Simulation summary

bare (10-10)-oriented AlN surface, ordered monolayer of the thiol C2H6S (R-SH → RS* + H*, R = ethyl, H* on a surface anion); rev-vdW-DF2 (remark: not checked against measurements; a small difference, which magnifies errors); reaction energy per additional molecule as coverage goes from 2.59 to 3.24 nm⁻² (negative if favourable) -3.2 eV; reaction energy per additional molecule as coverage goes from 3.24 to 4.32 nm⁻² (negative if favourable) -2.8 eV
bare β-Si3N4(0001), C atom (in C8H12Pt; bonded to 2 H and C, and to Si of the surface) of reacted Pt(MeCp)Me3 (split into C9H15Pt (on N and Si) and H (on N)), coverage 0.67 per nm²; r2SCAN+rVV10 (remark: the surface is metastable, as it has a lower form; other products may be lower); length of the shortest carbon–hydrogen bond 1.09 angstrom; length of the longest carbon–hydrogen bond 1.10 angstrom; carbon–carbon bond length 1.48 angstrom; adsorbate–surface C–Si bond length 1.90 angstrom; height h above the top non-H atom of the adsorbate-free slab 1.6 angstrom